The Zr-Si pair (Zr_La–Si_La) in hexagonal lanthanum(III) oxide (charge +1, spin 1/2, about Cs symmetry, nucleus: La with 7 O at 2.37 to 2.65 Å, 3.6 Å from the atom with the most spin, mean of 2 alike) was studied in r²SCAN on HSE06 geometries (remark: this charge is never the stable one), where its Voronoi spin population of the atom equals 0.042 electrons.
A C atom (in C8H13Pt; bonded to 3 H and C) of the adsorbed product of the step Pt(MeCp)Me3 → Pt(MeCp)Me2* + Me* on clean Rh(111) surface (adsorbed at a surface density of 1.01 × 10¹⁴ per cm²) was studied in r²SCAN ΔSCF on r²SCAN+rVV10 geometries (remark: not checked against measurements; the product may have lower forms), where its core-level C 1s binding-energy shift (relative to C bonded to 3 H and C in gaseous Pt(MeCp)Me3, after adding the adsorbate-free surface's work function) equals -1.13 eV, its initial-state part of the C 1s shift (relative to C bonded to 3 H and C in gaseous Pt(MeCp)Me3, after adding the adsorbate-free surface's work function) equals 1.03 eV and its final-state (screening) part of the C 1s shift (relative to C bonded to 3 H and C in gaseous Pt(MeCp)Me3, after adding the adsorbate-free surface's work function) equals -2.16 eV.
Within ωB97M-V//ωB97X-D3(BJ), the gas-phase dissociative electron attachment e⁻ + YPhCl2 → YCl2⁻ + Ph (remark: not checked against measurements) is found to have a thermochemical onset at 0 K of 1.91 eV.
Within LAK on r²SCAN geometries, an In atom (bonded to 5 O; to 6 O without the defect; 2.24 Å from the defect) at an O vacancy with one H 2.7 Å away (charge -1; as H on metal; the missing O was bonded to 3 In; the metals nearest to the vacant site are Ga at 1.6 Å, In at 2.1 Å, In at 2.1 Å, In at 2.2 Å and In at 3.9 Å) in amorphous indium gallium zinc oxide with an atomic ratio of In:Ga:Zn = 10:1:1 (remark: such values missed their lab check, which had only other elements; a learned potential made the glass; it may ionize in a larger cell; metals trap two of the electrons, and in HSE06 such forms are almost never as stable as charge +1) is found to have a QCC C_Q for In-115 of -253 MHz.
Sc replacing Mg in MgO (magnesium monoxide) (total magnetic moment 0 μB for q = +1 and 1 μB for q = 0) was studied in r2SCAN (remark: such values missed their lab check), where its E_rel (q = +1, from the q = 0 geometry) equals 1.26 eV, its Huang–Rhys factor S for relaxation in charge state +1 from the geometry of charge state 0 equals 16, its accepting-mode phonon energy ħΩ for charge state +1, along the +1/0 configuration coordinate equals 75 meV, its accepting-mode phonon energy ħΩ for charge state 0, along the +1/0 configuration coordinate equals 69 meV and its spectral width of the emission at T = 0 K (h⁺ capture, initial q = 0) equals 0.75 eV.
Within PBEsol + harmonic transition-state theory on rescaled r²SCAN geometries and vibrations, B_i migration in NiSi (nickel monosilicide) (#62) (along [001], the slowest diffusion direction) (remark: not checked against measurements; the barrier for three-dimensional diffusion is at rougher settings; one hop wasn't confirmed by a DFT saddle, so a barrier may be higher; most of the impurity would be trapped at vacancies, so a measured diffusivity would be lower) is found to have a log10 of the diffusion coefficient in m²/s at 100 °C of -22.3, a log10 of the diffusion coefficient in m²/s at 400 °C of -15.1, a log10 of the diffusion coefficient in m²/s at 800 °C of -11.8, a diffusion E_a (local Arrhenius slope, 400 °C) of 1.19 eV and a log10 D_0 (D_0 in m²/s, T = 400 °C) of -6.2.
A C atom (bonded to 2 H, C and S) of intact adsorbed EtSH on clean Cu2O(111) slab (adsorbed at a surface density of 0.81 × 10¹⁴ per cm²) was studied in r²SCAN on r²SCAN+rVV10 geometries (remark: another termination may be more stable; the surface is metastable, as it has a lower form; less sure, as electrons probably drifted into a level that the hole pulls down), where its Bader charge of C with the core hole (hole charge included) equals -1.09 e and its adsorbate Bader electron gain in the core-hole state (overstates charge transfer) equals 0.34.
An N atom (bonded to 2 C and Sb) of intact adsorbed Sb(NMe2)3 on clean Cu(111) surface (adsorbed at a surface density of 1.14 × 10¹⁴ per cm²) was studied in r²SCAN+rVV10, where its N–C bond length equals 1.44 angstrom, its N–Sb bond length equals 2.04 angstrom and its height along the surface normal, measured from the adsorbate-free slab's topmost heavy atom equals 3.7 angstrom.
Within r2SCAN, an O atom (bonded to 1 In and 2 Ga; 2.31 Å from the defect) at an O vacancy with one H 2.4 Å away (charge -1; as H on metal; the missing O was bonded to 3 In and 1 Ga; the metals nearest to the vacant site are Ga at 1.4 Å, In at 1.9 Å, In at 2.1 Å, In at 2.5 Å and Ga at 3.4 Å) in InGaZnO4 in the amorphous state (remark: not checked against measurements; a learned potential made the glass; it may ionize in a larger cell; metals trap two of the electrons, and in HSE06 such forms are almost never as stable as charge +1; without the cell's charged background, about 0.2 eV higher per unit of positive charge; with the core hole its sign may differ) is found to have an initial-state contribution to the O 1s binding energy shift from the average over O atoms in the defect-free film of 0.35 eV and a defect-induced initial-state shift in the O 1s binding energy of the same atom of -0.09 eV.
the uptake of one C2H2O4 molecule by [Sn(C2O4)(OH)2(H2O)2](aq) to produce [Sn(C2O4)2(H2O)2](aq) with loss of 2 H2O (ligand, in any protonation state: oxalate) was studied in DLPNO-CCSD(T)/CBS//B3LYP-D4 plus ωB97M-V/SMD solvation with no outer waters (remark: not checked against measurements, and ωB97M-V/SMD's mean absolute error on binding constants is 9.3 log units), where its log K_eq at 25 °C equals 3.1.
Within PBEsol, Y-doped ferroelectric HfO2 (Pca21, 12.5% cation substitution, 3.12% of O sites vacant for charge compensation) with dopants filling adjacent (001) cation planes one after another (stress-free Hf28Y4O62 supercell, uniform ferroelectric switching through the tetragonal phase) (remark: not checked against measurements; a more distorted form of the stress-free polar phase is lower) is found to have an energy barrier to polarisation reversal, ΔE_b of 32.3 meV per formula unit and a ΔE between final and initial polarization states, E_final − E_initial, with dopants kept on their original sites of 10.8 meV per formula unit.
Within r²SCAN+rVV10, a surface O atom (bonded to 2 H and Al; donating an H bond to O; level with the adsorbate-free surface's top heavy atom) beside intact adsorbed SiH2Cl2 on OH/H2O-terminated AlN(0001) (3:1, one adsorbate on each top Al atom) (adsorbed at a surface density of 1.00 × 10¹⁴ per cm²) (remark: the slab has an unscreened polarization field; the surface is metastable, as it has a lower form; at best metastable, as a reacted form is lower; a bond of the surface opens) is found to have a min. O-H bond distance of 0.98 angstrom, a longest O–H bond length of 1.04 angstrom, an O–Al bond length of 1.83 angstrom and a H-bond distance between its own H and the accepting O atom of 1.50 angstrom.